[r²SCAN] Ga3NiBa in Cmcm: mean Bader basin volume V_Bader of Ba = 25.0 Å3, mean Bader basin volume V_Bader of Ni = 17.9 Å3, mean Bader basin volume V_Bader of Ga = 20.5 Å3
[r2SCAN+rVV10] SiTe in Cm: mean Bader basin volume V_Bader of Si = 17.9 Å3, mean Bader basin volume V_Bader of Te = 43.6 Å3
[r²SCAN] PdCu6Zn2 in C2/m: mean Bader basin volume V_Bader of Pd = 16.1 Å3, mean Bader basin volume V_Bader of Cu = 11.9 Å3, mean Bader basin volume V_Bader of Zn = 11.5 Å3
[r²SCAN] τ-Al2Ni21B6: mean Bader basin volume V_Bader of Ni = 10.6 Å3, mean Bader basin volume V_Bader of Al = 6.2 Å3, mean Bader basin volume V_Bader of B = 7.0 Å3
[r2SCAN+rVV10] PtMn3S8 in R-3m: mean Bader basin volume V_Bader of Mn = 8.9 Å3, mean Bader basin volume V_Bader of Pt = 15.3 Å3, mean Bader basin volume V_Bader of S = 23.1 Å3
[r²SCAN] Pd8Si2Se in C2/m: mean Bader basin volume V_Bader of Pd = 16.0 Å3, mean Bader basin volume V_Bader of Si = 9.6 Å3, mean Bader basin volume V_Bader of Se = 17.6 Å3
[r²SCAN] Co4Ba3Ge4 in I-43m: mean Bader basin volume V_Bader of Ba = 25.4 Å3, mean Bader basin volume V_Bader of Co = 14.8 Å3, mean Bader basin volume V_Bader of Ge = 24.7 Å3
[r²SCAN] In3Zr in Pm-3m: mean Bader basin volume V_Bader of Zr = 17.8 Å3, mean Bader basin volume V_Bader of In = 23.9 Å3